CHCCCH(ads) → CHCCC(ads) + H(ads) on RuAl(110) with mixed Al/Ru termination by harmonic transition-state theory on r²SCAN+rVV10//rev-vdW-DF2 (remark: the same calculation in rev-vdW-DF2 missed its lab check on barriers; the slab's lower magnetic state isn't used) => log10 of the forward rate constant in s⁻¹ (200 °C) 5.6, log10 of the forward rate constant in s⁻¹ (300 °C) 7.0, log10 of the forward rate constant in s⁻¹ (400 °C) 8.0, log10 of the backward rate constant in s⁻¹ (300 °C, per site at unit coverages) 5.4, log10 of the reaction probability per collision from the gas (300 °C) 0.0
amorphous GaZnO_x (Ga/Zn = 1/5), Zn atom (bonded to 4 O; 3.63 Å from the defect) at an O vacancy holding one H (charge +1; as H on metal; the missing O was bonded to 5 Zn; nearest metals Zn at 1.9 Å, Zn at 2.3 Å, Zn at 2.3 Å, Zn at 2.4 Å and Zn at 2.7 Å) by HSE06 on r²SCAN geometries (remark: such values missed their lab check; a learned potential made the glass) => quadrupole coupling C_Q of ⁶⁷Zn -11.8 MHz
carbon on oxygen's site with extra hydrogen near the interface of amorphous SiO2 on amorphous InGaZnO4, model 2, at a depth of 3.4 Å in amorphous InGaZnO4 from interface 2 by HSE06 (remark: one site in one model; includes a wider rearrangement of the stack; not checked against measurements) => binding energy (positive if bound) relative to a free H atom (charge +3 before and after) 2.71 eV, binding energy (positive if bound) relative to a free H atom (charge +2 before and after) 2.26 eV, binding energy (positive if bound) relative to a free H atom (charge +1 before and after) 3.41 eV, binding energy (positive if bound) relative to a free H atom (charge 0 before and after) 3.29 eV
clean Si(001)-(2×1) surface, band of the antisymmetric Ge-H stretch of GeH2 bonded to two Ge (one mode per cell) at the reacting site after the step Ge2H6(g) → Ge2H5* + H* (at neighbouring atoms of two dimers in one row (bare Si and bare Ge)), 2.4 nm² surface cell by PBEsol (remark: the product may have lower forms) => harmonic wavenumber 2087 cm-1